Calculated properties

(0 0 1)-oriented NaSrP surface (space group P4/nmm) by r²SCAN+rVV10 -> E_surf 0.7 J/m2
LaFe2Ge2 (space group I4/mmm), (104) surface by DFT (r2SCAN) -> E_surf 1.2 J/m2
(1 0 0)-oriented MgBeB4C4 surface (space group Cm) by DFT (r2SCAN) (remark: may be polar) -> E_surf 1.5 J/m2
(11-20)-oriented ScBe4C2N surface (space group R3m) by DFT (r2SCAN) -> E_surf 2.2 J/m2
(01-12)-oriented Zr8CoPd8Pb7Bi surface (space group R3m) by DFT (r2SCAN) -> E_surf 1.4 J/m2
(1 1 2)-oriented Ti3W5Ru2 surface (space group P4/mmm) by DFT (r2SCAN) -> E_surf 3.4 J/m2
(2 1 0)-oriented TiTaMn6 surface (space group Fm-3m) by DFT (r2SCAN) -> E_surf 2.0 J/m2
(02-21)-oriented BaMgO2 surface (space group P3121) by DFT (r2SCAN) -> E_surf 1.1 J/m2
(0 1 1)-oriented MnFe2O4 surface (space group Pm) by r²SCAN+U (remark: may be polar) -> E_surf 1.4 J/m2
SrAl12O19 (space group P63/mmc), (10-13) surface by DFT (r2SCAN) (remark: may be polar) -> E_surf 2.4 J/m2
CuZnGaS3 (space group C2221), (021) surface by DFT (r2SCAN) -> E_surf 0.6 J/m2
(0 0 1)-oriented ZrMn4Si2 surface (space group P42/mnm) by DFT (r2SCAN) -> E_surf 2.1 J/m2